Calculated properties

[DFT-LDA] GeSb2Se4 (R3m, #160): theoretical smallest direct gap = 0.402 eV